Simulation summary

| Crystal | Theory | Remark | Log10 of the compensating charge per cm³ |
|---|---|---|---|
| tantalum-doped WS2 with a dopant concentration of 10^20.6 cm⁻³, grown at 1100 °C and anion share 0.6 | VASP (PBEsol with hybrid band edges) | an upper limit | 12 |